Calculated properties

amorphous form of InGaZnO$_{4}$, O atom (bonded to 1 In and 2 Ga; 3.50 Å from the defect) at interstitial H (charge +1; as a hydroxyl; nearest metals Ga at 2.4 Å, Zn at 2.6 Å, Ga at 2.6 Å, Ga at 3.1 Å and Zn at 3.1 Å)
functional: DFT (r2SCAN)
remark: not checked against measurements; a learned potential made the glass; without the cell's charged background, about 0.2 eV higher per unit of positive charge; with the core hole its sign may differ
initial-state oxygen 1s core-electron binding energy minus its mean value in the film without defects: 0.32 eV
initial-state chemical shift of the O 1s XPS binding energy from the same atom's defect-free value: 0.26 eV

gaseous Nb(OMe)2⁻, anion of: dimethoxoniobium
functional: ωB97M-V//ωB97X-D3(BJ)
GS spin multiplicity: 3